DFT results

With RPBE on r2SCAN geometries, we obtain for vanadium replacing aluminum in PtAl2 (Fm-3m) (chemical potentials bounded by the elemental phases or spontaneous vacancy formation, competing compounds not considered) (remark: not checked against measurements) a dissolution energy of V from bulk V (Pt-rich) of 0.12 eV and a dissolution energy of V from bulk V (Al-rich) of 1.44 eV. With RPBE//rev-vdW-DF2, we obtain for AlBr2 on Al-terminated D0₂₃-ZrAl3(110) (remark: the same calculation in rev-vdW-DF2 missed its lab check) a formation energy E_f with respect to solid aluminum and gaseous HBr and H2 of -2.95 eV. With r2SCAN+rVV10, we obtain for a C atom (bonded to 3 H and N; C-N 1.46 Å; one of 3 alike) of intact adsorbed Al(NMe2)3 on p(2×2)-O/Ir(111) (0.25 ML, fcc hollow) (adsorbed at an areal density of 0.98/nm²) a distance from C to its nearest bonded H neighbour of 1.09 Å, a C-H bond length (max) of 1.10 Å and a vertical offset Δz from the highest non-H atom of the pre-adsorption surface of 2.8 Å. With HSE06 hybrid DFT, we obtain for a non-defective Hf-O bond near the HfO2-on-Ge(001) interface (1.8 Å into the amorphous HfO2 from interface 1, the upper (001) face of Ge against HfO2, total charge 0, reaction: among the atoms of Hf-O + HF, a step that breaks O-Hf, O-Hf, O-Hf, O-Hf, Hf-O and O-H and forms O-Hf and O-H) (remark: one path at one site in one model; a more direct path may be much lower; not checked against measurements) a forward energy barrier of 1.81 eV and an activation energy for the reverse reaction, Ea,r of 2.41 eV. Calculations on an O atom (neighbours Zn at 1.94 Å (which has 3 O), Zn at 2.10 Å (4 O), In at 2.11 Å (5 O), In at 2.12 Å (5 O); 3.13 Å from the defect) at an O vacancy holding one H (charge +1; as H on metal; the missing O was bonded to 3 In and 1 Zn; nearest metals In at 2.1 Å, In at 2.2 Å, Zn at 2.6 Å, In at 2.7 Å and Zn at 2.9 Å) in amorphous In-Ga-Zn oxide (In:Ga:Zn = 3:1:1) with HSE06 on r2SCAN geometries (remark: such values missed their lab check; a learned potential made the glass) yield an electric quadrupole coupling constant C_Q of the O-17 nucleus of -2.32 MHz and an EFG asymmetry parameter η of 0.69. Calculations on the reaction C=C + HCl → C(Cl)-CH of one molecule with one C=C bond in hydrogenated amorphous carbon with 36 atomic percent hydrogen (simulated as C96H54) (at one 1.32 Å bond picked as typical, with the attacked C bonded to 3 C, and the double bond's other C to 3 C at angles of 116° and 126° to the bond, before the molecule comes) with r2SCAN+rVV10 (remark: the glass is a bond-switching model) yield an atoms-in-molecules (AIM) charge on the C undergoing attack of 0.12 e and a q_Bader of the double bond's other C of -0.22 e. With DD-PBE0 on HSE06 geometries, we obtain for a defect pair of silicon replacing indium and a phosphorus vacancy defect in InP (charge +1, spin 1/2, about Cs symmetry, nucleus: In with 4 P at 2.54 to 2.60 Å, 4.02 Å from the atom with the most spin) a N↑ − N↓ in the atom's Voronoi cell of 0.027 electrons. Calculations on a Zn atom (bonded to 4 O and 1 H; to 4 O without the defect; 1.81 Å from the defect) at interstitial H (charge -1; as H on metal; nearest metals Ga at 1.8 Å, Zn at 1.8 Å, Zn at 2.8 Å, In at 2.9 Å and Ga at 3.1 Å) in amorphous In-Ga-Zn oxide (In:Ga:Zn = 1:3:2) with HSE06 on r2SCAN geometries (remark: such values missed their lab check; a learned potential made the glass; usually not the lowest form at this charge) yield a ⁶⁷Zn quadrupole coupling constant (C_Q) of -9.4 MHz.